At the r²SCAN level, Sr<sub>2</sub>AgAu<sub>4</sub>Al<sub>3</sub> [P-4m2] shows an interband ε<sub>2</sub> at 3 eV of 4.4 and an interband ε<sub>2</sub> at 5 eV of 5.2.